First-principles data

K4BaP2S8 in Ibam by r2SCAN+rVV10 -> theoretical band gap 3.22 eV
C₁₃H₂₁NO₂ in P-1 by r2SCAN+rVV10 -> theoretical band gap 4.48 eV
Hf₃Se₄ in C2/m by HSE06 hybrid DFT -> theoretical band gap 0.00 eV
Zr3C2 in R-3m by r2SCAN meta-GGA -> theoretical band gap 0.00 eV